Compound  Space group  Theory  Remark  Energy of mixing ΔE_mix (reference states: MgBeGe2P4 and MgBeGe2As4, both in space group I-4) [meV atom⁻¹]
MgBeGe2As3P  P1  HSE06 hybrid DFT  doubtful: it includes the strain energy of another functional's geometry  2.635